{"formula": "TiIrRhCd", "sg": "F4̄3m, no. 216", "xc": "PET-MAD-S 1.6 (machine-learned potential)", "bulk modulus B0 [GPa]": 200}
{"formula": "BaAgGa6", "sg": "P4/mmm", "xc": "PET-OMat-S (machine-learned potential)", "bulk modulus B0 [GPa]": 48}
{"formula": "Nb2AuAl3", "sg": "R-3m", "xc": "HSE06", "bulk modulus B0 [GPa]": 167}
{"formula": "Hf3Ti3CoSb2", "sg": "P-62m", "case": "on the lattice of Hf3Zr3CoSb2", "xc": "r²SCAN", "bulk modulus B0 [GPa]": 84}
{"formula": "ZrRhAl", "sg": "P6̄2m, no. 189", "xc": "PET-OMAD-S (machine-learned potential)", "bulk modulus B0 [GPa]": 147}
{"formula": "SrCu", "sg": "P6₃/mmc, no. 194", "xc": "HSE06", "bulk modulus B0 [GPa]": 23}
{"formula": "MgGeSe₂", "sg": "P4/mmm, no. 123", "xc": "r²SCAN", "bulk modulus B0 [GPa]": 65}
{"formula": "Ir2Ni3", "sg": "I4/mmm", "xc": "PET-OMat-S (machine-learned potential)", "bulk modulus B0 [GPa]": 240}
{"formula": "Ru₂Co₄Cu", "sg": "R3m, no. 160", "xc": "MACE-MPA-0 (machine-learned potential)", "bulk modulus B0 [GPa]": 211}
{"formula": "ordered ScAgCuIn₀.₅Ga₀.₅", "sg": "P4̄m2, no. 115", "xc": "PET-MAD-S 1.6 (machine-learned potential)", "bulk modulus B0 [GPa]": 91}
{"formula": "ScPt₅", "sg": "P6/mmm, no. 191", "xc": "PET-OMat-S (machine-learned potential)", "bulk modulus B0 [GPa]": 187}
{"formula": "Al₂AgCu₄", "sg": "R3m, no. 160", "xc": "EAM (force field)", "bulk modulus B0 [GPa]": 105}
{"formula": "LuIn₃", "sg": "Pm3̄m, no. 221", "case": "using the NpIn₃ cell parameters", "xc": "r²SCAN", "bulk modulus B0 [GPa]": 50}
{"formula": "Ba2Ag2ZnO2Se2", "sg": "I4/mmm", "xc": "PBEsol", "bulk modulus B0 [GPa]": 72}
{"formula": "Mo₃Te₄", "sg": "R3̄, no. 148", "xc": "r²SCAN", "bulk modulus B0 [GPa]": 36}
{"formula": "Cs₂PdNiH₆", "sg": "P3̄m1, no. 164", "xc": "HSE06", "bulk modulus B0 [GPa]": 23}